DFT results

Measurements on MgO (Fm-3m) find a mean surface energy of 1.2 J/m² (approximate experimental value).
Q: What does PBE give for the (110) facet of cubic magnesium oxide (MgO) (F-43m) (film thickness 11.2 Å) (remark: doubtful: it includes the strain energy of another functional's geometry)?
A: The specific surface energy is 1.37 J m⁻².

Task: estimate the PBE result for the (100) facet of tetragonal ordered AlAs0.4Sb0.6 (I-4m2) (film thickness 6.3 Å) (remark: doubtful: it includes the strain energy of another functional's geometry).
Answer: specific surface energy 0.63 J m⁻²

Experiment gives TiO2 (brookite, Pbca) a mean surface energy of 1 J/m² (calorimetry).
Q: What does optB88-vdW give for the (010) facet of brookite titanium dioxide (film thickness 9.3 Å) (remark: doubtful: it includes the strain energy of another functional's geometry)?
A: The specific surface energy is 1.28 J m⁻².

Q: What does LDA give for the (0001) facet of trigonal Ni2Co (P-3m1) (film thickness 18.0 Å) (remark: doubtful: it includes the strain energy of another functional's geometry)?
A: The specific surface energy is 2.44 J m⁻².

Task: estimate the r2SCAN result for the (110) facet of full-Heusler Pd2LiGe (film thickness 4.2 Å).
Answer: specific surface energy 0.89 J m⁻²

Q: What does PW91 give for the (010) facet of FeB-type PtY (film thickness 4.5 Å)?
A: The specific surface energy is 1.42 J m⁻².

Task: estimate the revPBE result for the (0001) surface of TiW4 (R-3m) (4.6 Å film) (remark: doubtful: it includes the strain energy of another functional's geometry).
Answer: specific surface energy 3.40 J m⁻²

Q: What does PW91 give for the (11-20) surface of InGaPAs (P3m1) (6.1 Å film) (remark: doubtful: it includes the strain energy of another functional's geometry)?
A: The specific surface energy is 0.56 J m⁻².

Q: What does AM05 give for the (100) facet of monoclinic CuCo (C2/m) (film thickness 16.2 Å) (remark: doubtful: it includes the strain energy of another functional's geometry)?
A: The specific surface energy is 2.41 J m⁻².

Q: What does revPBE give for the (010) facet of yellow-phase cesium lead iodide (film thickness 7.1 Å) (remark: doubtful: it includes the strain energy of another functional's geometry)?
A: The specific surface energy is 0.09 J m⁻².

Task: estimate the PBE result for the (110) facet of orthorhombic lithium metasilicate (Li2SiO3) (Cmc21) (film thickness 4.6 Å) (remark: doubtful: it includes the strain energy of another functional's geometry).
Answer: specific surface energy 1.48 J m⁻²

Q: What does r2SCAN give for the (11-20) facet of rhombohedral ordered PbS0.5Se0.5 (R-3m) (film thickness 6.4 Å) (remark: doubtful: it includes the strain energy of another functional's geometry)?
A: The specific surface energy is 0.62 J m⁻².

Q: What does EAM (force field) give for the (11-20) surface of NiAl3 (R-3m) (7.0 Å film)?
A: The specific surface energy is 1.29 J m⁻².

Q: What does SCAN give for the (010) surface of Ge3SSeTe (Cm) (7.9 Å film) (remark: doubtful: it includes the strain energy of another functional's geometry)?
A: The specific surface energy is 0.24 J m⁻².

Q: What does r2SCAN give for the (100) facet of tetragonal Ni2CeSiGe (I4mm) (film thickness 6.1 Å) (remark: doubtful: it includes the strain energy of another functional's geometry)?
A: The specific surface energy is 1.72 J m⁻².

Q: What does PBE+U give for the (100) facet of monoclinic CuLiO2 (C2/m) (film thickness 12.5 Å) (remark: doubtful: it includes the strain energy of another functional's geometry)?
A: The specific surface energy is 0.11 J m⁻².

Task: estimate the PBEsol result for the (100) surface of Ni2GeSi (Pmn21) (8.4 Å film).
Answer: specific surface energy 1.93 J m⁻²

Q: What does MACE-MPA-0 (machine-learned potential) give for the (11-20) facet of CuPt-type In0.5Ga0.5P (film thickness 6.1 Å)?
A: The specific surface energy is 0.59 J m⁻².

Q: What does revTPSS give for the (110) surface of CsKSe (F-43m) (11.3 Å film) (remark: doubtful: it includes the strain energy of another functional's geometry)?
A: The specific surface energy is 0.15 J m⁻².

Q: What does AM05 give for the (10-10) facet of 2H-aluminum phosphide (film thickness 13.4 Å)?
A: The specific surface energy is 0.84 J m⁻².

Q: What does LDA give for the (010) surface of In3P2As (Imm2) (12.6 Å film) (remark: doubtful: it includes the strain energy of another functional's geometry)?
A: The specific surface energy is 0.76 J m⁻².

Q: What does PBEsol give for the (11-20) facet of rhombohedral sodium yttrium sulfide (NaYS2) (R-3m) (film thickness 5.9 Å)?
A: The specific surface energy is 1.00 J m⁻².

Task: estimate the PBE result for the (010) facet of orthorhombic niobium pentoxide (Nb2O5) (Pmmn) (film thickness 12.9 Å) (remark: doubtful: it includes the strain energy of another functional's geometry).
Answer: specific surface energy 0.60 J m⁻²

Task: estimate the PET-OMAD-S (machine-learned potential) result for the (100) facet of orthorhombic IrRu3 (Imm2) (film thickness 4.0 Å).
Answer: specific surface energy 3.47 J m⁻²